Simulation summary

| Compound | Symmetry | Method | Bulk elastic modulus [GPa] |
|---|---|---|---|
| Co5Pt2 | C2/m | EAM (force field) | 200 |
| KC₂N₂I | C2/m | PET-MAD-S 1.6 (machine-learned potential) | 14 |
| Mg2Al3B10 | P6/mmm | DFT (PBEsol) | 179 |
| La-Pd-Rh compound La₄PdRh₃ | Cm | DFT (PBEsol) | 85 |
| Si₄CGe₃ | Cm | DFT (PBEsol) | 95 |
| Mg₂Cd₂HgTe₅ (magnesium cadmium mercury telluride) | Imm2 | PET-MAD-S 1.6 (machine-learned potential) | 37 |
| Zn₃Hg₂SeS₃Te | Pm | PET-OMAD-S (machine-learned potential) | 58 |
| Cs₂ScAgF₆ (cesium scandium silver fluoride) | Fm3̄m | DFT (PBEsol) | 49 |
| ordered K₁.₅Na₁.₅Bi | P3m1 | DFT (PBEsol) | 14 |
| Ca-Pd-Bi compound Ca₂Pd₃Bi | R3̄m | rev-vdW-DF2 | 79 |
| ZrHf₂S₄Se₂ | C2 | PET-MAD-S 1.6+D3(BJ) (machine-learned potential) | 34 |
| Pd-Au compound Pd₅Au₃ | Cmmm | r2SCAN meta-GGA | 173 |
| Cd₃Se₂S | F222 | Stillinger-Weber (force field) | 56 |
| HgAgCuSiSe₂Te₂ | Aem2 | MACE-MPA-0+D3(BJ) (machine-learned potential) | 49 |
| ordered Cu₄Sn₀.₅Ge₀.₅ | P422 | r2SCAN meta-GGA | 120 |
| LaLu₅N₆ (lanthanum lutetium nitride) | C2/m | PET-MAD-S 1.6 (machine-learned potential) | 155 |